Simulation summary

Crystal & Space group & Theory & Result \\
\hline
Pd2AgH2 & I4/mmm & isotropic Eliashberg theory in r2SCAN & Tc (isotropic Migdal–Eliashberg) 0.0 K \\
YGaTeO6 & P312 & DFT-r2SCAN & electron effective mass m* 0.50 m_e \\
YNiPO & P4/nmm & DFT-r2SCAN & magnetic moment 0.00 μ_B/atom \\
ScTiAl6 & Fm-3m & DFT-r2SCAN & theoretical density 3.26 g/cc; ΔE vs. competing phases 25 meV per atom; cohesive energy 4.22 eV atom⁻¹; Fermi-level density of states 0.33 per eV per atom \\